Calculated properties

Formula; Symmetry; Theory; Enthalpy of mixing ΔH_mix with respect to pure Fm-3m nickel and Fm-3m platinum [meV/atom]
L12 NiPt3; #221; MEAM (force field); -112.7